Calculated properties

## Cs2AuBi (Cmcm)
GLLB-SC results
calculated min. direct gap: 2.103 eV

## KLiO4Zn3 (Cm, no. 8)
evGW@r2SCAN results
calculated min. direct gap: 4.462 eV